Computed values

| Formula | Symmetry | Functional | Result |
|---|---|---|---|
| Zr2V3Co | R-3m | r2SCAN meta-GGA | imaginary dielectric function ε_2 (interband only) at 3 eV 21; imaginary dielectric function ε_2 (interband only) at 5 eV 11 |
| AgAuIn | P4/nmm | r2SCAN meta-GGA | imaginary dielectric function ε_2 (interband only) at 3 eV 9.2; imaginary dielectric function ε_2 (interband only) at 5 eV 3.5 |
| MgZr4Ir5 | P4/mmm | r2SCAN meta-GGA | imaginary dielectric function ε_2 (interband only) at 0.5 eV 50; imaginary dielectric function ε_2 (interband only) at 0.75 eV 35; imaginary dielectric function ε_2 (interband only) at 1 eV 34; imaginary dielectric function ε_2 (interband only) at 1.25 eV 25; imaginary dielectric function ε_2 (interband only) at 1.5 eV 23; imaginary dielectric function ε_2 (interband only) at 2 eV 13 |
| TaGa | Cmcm | r2SCAN meta-GGA | imaginary dielectric function ε_2 (interband only) at 0.5 eV 54; imaginary dielectric function ε_2 (interband only) at 0.75 eV 44; imaginary dielectric function ε_2 (interband only) at 1 eV 35; imaginary dielectric function ε_2 (interband only) at 1.25 eV 30; imaginary dielectric function ε_2 (interband only) at 1.5 eV 25; imaginary dielectric function ε_2 (interband only) at 2 eV 20 |
| BaAg3Ga2 | P6/mmm | r2SCAN meta-GGA | imaginary dielectric function ε_2 (interband only) at 0.5 eV 82; imaginary dielectric function ε_2 (interband only) at 0.75 eV 42; imaginary dielectric function ε_2 (interband only) at 1 eV 23; imaginary dielectric function ε_2 (interband only) at 1.25 eV 25; imaginary dielectric function ε_2 (interband only) at 1.5 eV 19; imaginary dielectric function ε_2 (interband only) at 2 eV 15 |
| Sr2RhO4 (distrontium rhodate) | I4/mmm | r2SCAN meta-GGA | imaginary dielectric function ε_2 (interband only) at 3 eV 2.6; imaginary dielectric function ε_2 (interband only) at 5 eV 4.8 |
| TiGaAl4 | Cmc21 | r2SCAN meta-GGA | imaginary dielectric function ε_2 (interband only) at 3 eV 26; imaginary dielectric function ε_2 (interband only) at 5 eV 8.4 |
| Zr2TaZn | P4/mmm | r2SCAN meta-GGA | imaginary dielectric function ε_2 (interband only) at 3 eV 15; imaginary dielectric function ε_2 (interband only) at 5 eV 10 |